Y<sub>5</sub>BSe<sub>4</sub> (space group I4/m), Se<sub>B</sub> (q = 0) center, 40-atom host supercell, chemical potentials taken from the elemental phases by r²SCAN+SOC (remark: doubtful: it includes the strain energy of another functional's geometry) → defect formation energy -2.75 eV